{"compound": "VMnIn", "space_group": "I4mm", "method": "MACE-MPA-0 (machine-learned potential)", "formation energy [eV atom⁻¹]": 0.04}
{"compound": "LiNbPtZn", "space_group": "F-43m", "method": "DFT-LDA", "me* [m₀]": 0.20}
{"compound": "TiTa2Nb3", "space_group": "P4/mmm", "method": "HSE06 hybrid DFT", "volume [Å³/atom]": 17.8}
{"compound": "Sr2Ge", "space_group": "Fm-3m", "method": "GGA-PBEsol", "polycrystalline shear modulus in the Voigt-Reuss-Hill approximation [GPa]": 17.58, "Hill-averaged Young's modulus [GPa]": 44.02, "c11 [GPa]": 65.13, "c12 [GPa]": 11.79, "c44 [GPa]": 13.22}
{"compound": "Zn3V2O8", "space_group": "P-1", "method": "optB86b-vdW", "direction-averaged hole mass mh (harmonic mean) [m₀]": 2.140}
{"compound": "GeSi3", "space_group": "R-3", "system": "+1% (0001) biaxial strain", "method": "MS-B86bl", "volume [Å³/atom]": 19.1}
{"compound": "Ca2PbBr6", "space_group": "C2/m", "system": "+1.2% (001) biaxial strain", "method": "HSE06+D3(BJ)", "theoretical band gap [eV]": 4.20}
{"compound": "Sc4In3N7", "space_group": "Immm", "method": "GGA-PBEsol", "me* [m₀]": 0.46}
{"compound": "GaSe", "space_group": "Pnnm", "method": "DFT-LDA", "theoretical minimum vertical band gap [eV]": 1.413, "lab value": "GaSe (ε, P-6m2): smallest direct gap = 2.13 eV (single crystal, 4.2 K, magneto-optical absorption)"}
{"compound": "KLiBe2P2", "space_group": "C2/m", "method": "PET-OMAD-S+D3(BJ) (machine-learned potential)", "largest normal-mode wavenumber at the simulation cell's Brillouin-zone center [cm-1]": 684.4}
{"compound": "Cs2Na2HgP2", "space_group": "R-3m", "method": "GGA-PBEsol", "bulk elastic modulus [GPa]": 16}
{"compound": "Na2TeBr4I2", "space_group": "I4/m", "method": "r2SCAN meta-GGA", "formation energy [eV atom⁻¹]": -1.01}
{"compound": "MoPd2Au2", "space_group": "P-3m1", "method": "HSE06 hybrid DFT", "minimum optical phonon frequency ω_min at the Γ point (imaginary modes negative) [cm-1]": 32.95}
{"compound": "HfTaSi2C4", "space_group": "P3m1", "method": "MACE-MPA-0 (machine-learned potential)", "formation energy [eV atom⁻¹]": -0.08}
{"compound": "RhCu5", "space_group": "Cmmm", "method": "OFR2", "formation energy [eV atom⁻¹]": 0.02}
{"compound": "TiF2Cl2", "space_group": "P2/c", "system": "at a pressure of 4.5 GPa", "method": "rVV10", "minimum optical phonon frequency ω_min at the Γ point (imaginary modes negative) [cm-1]": 78.32}